Simulation summary

BAs, doped with 10^17 cm⁻³ Be, grown at 900 °C with anion share 0.5 by VASP (PBEsol with hybrid band edges) (remark: an upper limit) → log10 of the compensating charge density in cm⁻³ 12
SnS, doped with 10^18.85 cm⁻³ Na, grown at 300 °C with anion share 1 and 10^−2.5 bar of hydrogen, annealed at 275 °C by VASP (PBEsol with hybrid band edges) (remark: hydrogen from H2 or its compound with the anion, whichever gives it the lower chemical potential; an upper limit) → log10 of the compensating charge density in cm⁻³ 12
Si:B (N_B = 10^20 cm⁻³, T_growth = 1200 °C) by our DFT code (r2SCAN) (remark: an upper limit) → log10 of the compensating charge density in cm⁻³ 12
Cu2O, doped with 10^17.5 cm⁻³ Na, grown at 575 °C with anion share 1 by HSE06 defect energies in mass-action equilibrium (remark: an upper limit) → log10 of the compensating charge density in cm⁻³ 12